At the r2SCAN level, the tetragonal MnCo₄Ga₅(110) surface (P4/mmm) (thickness t = 4.0 Å) shows a WF of 4.51 eV.
According to r²SCAN+SOC, tetragonal Rb₄HfTe₄ (I4̄2m) (remark: doubtful) has a hole effective mass (harmonic mean over directions) of 2.151 mₑ.
At the BEEF-vdW level, the orthorhombic CsYbI₃(001) surface (Pnma) (thickness t = 4.2 Å) (remark: doubtful: it includes the strain energy of another functional's geometry) shows a specific surface energy of 0.23 J m⁻².
According to MACE-MPA-0 (machine-learned potential), the rhombohedral Na₄HgP₂(112̄0) surface (R3̄m) (thickness t = 7.5 Å) has a specific surface energy of 0.43 J m⁻².
According to HSE06, the monoclinic Ga₂AlBAs₄(010) surface (Cm) (thickness t = 5.7 Å) has an ionization potential (IP) of 5.50 eV.
According to MS-B86bl, a neutral Ta vacancy in TaIr3Al2 (P4/mmm) (24-atom cell) has an electronic DOS in a window of about ±0.4 eV centered on the Fermi energy of 0.394 states/eV per atom.
At the PBEsol+DMFT level, the trigonal LiCrSe₂(101̄0) surface (P3̄m1) (thickness t = 9.5 Å) shows a long-time d-shell moment in the paramagnet (maximum over sites) of 3.249 μ_B and a largest instantaneous d-electron local moment of 3.456 μ_B.
At the PBEsol level, the orthorhombic BaBi₅(100) surface (Immm) (thickness t = 7.6 Å) shows an electronic DOS in a window of about ±0.2 eV centered on the Fermi energy of 0.688 states/eV per atom.